Simulation summary

Compound & Case & Method & Remark & Principal ¹¹⁵In hyperfine value (smallest in size) [MHz] & Principal ¹¹⁵In hyperfine value (middle in size) [MHz] & Principal ¹¹⁵In hyperfine value (largest in size) [MHz] \\
\hline
bixbyite In2O3 & N_O-N_O, charge +3, spin 1/2, about C1 symmetry, nucleus: In with 5 O at 2.08 to 2.17 Å, 2.75 Å from the atom with the most spin & DFT-HSE06 & the isotropic part lacks core polarization & 18.9 & 19.3 & 26.7 \\